{"compound": "KRbAl2O4", "space_group": "I-4", "method": "HSE06", "remark": "doubtful: it includes the strain energy of another functional's geometry", "energy of mixing from RbAlO2 and KAlO2 in the I-42d structure [meV/atom]": 4.877}